Calculated properties

According to DD-PBE0 on HSE06 geometries, As on C's site next to Mg on C's site in C (Fd-3m) (charge 0, spin 1/2, about C3v symmetry, nucleus: Mg with 9 C at 1.82 to 2.19 Å and 1 As at 2.19 Å, part of the defect, 2.19 Å from the atom with the most spin) (remark: the isotropic part lacks core polarization) has an isotropic hyperfine constant a(²⁵Mg) of -36.8 MHz and an anisotropic ²⁵Mg hyperfine coupling constant b (A∥ = a + 2b) of -0.11 MHz.

According to rev-vdW-DF2, the surface step NH3* + F* → NH2* + HF* on the Al/Cu-terminated (101) surface of θ-CuAl2 has a breaking N-H bond distance at the TS of 1.83 Å, a H-F separation at the saddle point for the nascent bond of 0.97 Å, a rigid-slab imaginary frequency at the first-order saddle point, given as a positive number of 61 1/cm, a net charge on the adsorbate at the saddle point (Bader partitioning) of -0.82 e and a zero-point energy contribution to the forward activation barrier of -0.07 eV.

According to r2SCAN, the zinc–cobalt complex (Zn(Si)–Co(i)) in Si (net spin 1 μB at charge 0 and 2 μB at charge -1) (remark: the spin is unsure; this method missed its lab check) has a (0/-1) acceptor level above the valence band of 0.24 eV and a (0/-1) acceptor level below the conduction band of 0.54 eV.

According to r2SCAN+rVV10, a 6-atom tin cluster adsorbed on the hydrogen-passivated 4H-SiC(0001) surface (one H per outermost Si) (unreacted with the surface) (remark: this method missed its lab check) has a heaped or upright minus flat-lying energy difference of -1.53 eV.

According to r2SCAN on HSE06 geometries, zirconium-site yttrium (Y(Zr)) in monoclinic ZrO2 (P2_1/c) (charge +1, spin 1, about C1 symmetry, nucleus: Zr with 7 O at 2.09 to 2.17 Å, 2.17 Å from the atom with the most spin) (remark: a lower, rearranged state exists; the sign means little, as η is near 1) has a CQ(⁹¹Zr) of 21.2 MHz.

According to rev-vdW-DF2, H2/Si-terminated TaSi2(10-12) with an Cl precoverage of 9.2 nm⁻² (1.53 nm² cell) (remark: the surface itself rearranges; the layer rearranges into a lower form than its reference; may include a further rebuilding of the surface; the layer is metastable) has a q_Bader(ads) of 0.00 e, a ΔWF on adsorption of 0.00 eV and a highest harmonic wavenumber of the adsorbate of 4281 1/cm.

According to r2SCAN, Ru (Fm-3m) (in biaxial tension in (110), equal strains in the plane, free along its normal) (remark: past the first instability in r2SCAN) has a lowest phonon frequency at 4% biaxial strain (small-supercell wavevectors, translational modes excluded, negative if imaginary) of -2.30 THz, a lowest phonon frequency at 8% biaxial strain (small-supercell wavevectors, translational modes excluded, negative if imaginary) of -4.66 THz and a lowest phonon frequency at 12% biaxial strain (small-supercell wavevectors, translational modes excluded, negative if imaginary) of -5.71 THz.

At the RPBE//r2SCAN+rVV10 level, the reaction S(g) → S(surface) on S/Ge(100), coverage 9.4 S nm⁻², adsorbed on the clean p(2×2) buckled-dimer reconstruction (1.28 nm² cell) (remark: r2SCAN+rVV10 missed its lab check on metals; a rebuilt layer, which a real surface needn't reach) shows a mean differential reaction energy over the range from zero to this coverage of -3.53 eV.

According to r2SCAN, gallium-site lead (Pb(Ga)) in monoclinic Ga2O3 (octahedral Ga site, charge +1) has an off-center displacement of Pb of 0.06 Å.

At the ωB97M-V/SMD//B3LYP-D4 with no outer waters level, the aqueous conversion of [Zn(C2H4NO2)3]⁻ (distorted octahedral, singlet, ligand bound by 3 amine N and 3 carboxyl O) to [Zn(C2H4NO2)3(H2O)]⁻ (octahedral, singlet, ligand bound by 3 amine N and 2 carboxyl O) (balanced by liquid water; ligand, in any protonation state: glycinate) (remark: not checked against measurements) shows a change in standard Gibbs free energy at 25 °C of 29.3 kJ mol⁻¹.

According to ωB97M-V//ωB97X-D3(BJ), gaseous TiCl4(thf) (name: tetrachloro(tetrahydrofuran)titanium) (remark: not checked against measurements) has an ionization energy without geometry relaxation of 10.63 eV, an adiabatic ionisation energy of 9.49 eV and a vertical electron affinity EA_v of 2.28 eV.

According to PBEsol ΔSCF on r2SCAN+rVV10 geometries, a Si atom (in SiH2; bonded to 2 H, and to C and Si of the surface) of reacted SiH2 (turned into CH5Si (with CH3 from the slab, on Si)) on trimethylsilylated α-cristobalite SiO2(101) (2.4 OSiMe3/nm², 2.4 OH/nm²) (coverage 0.61 per nm²) (remark: not checked against measurements; one of several forms of this termination; other products may be lower) has a Si 2p3/2 CLS relative to Si coordinated to 2 H in an isolated SiH2 molecule of -3.66 eV.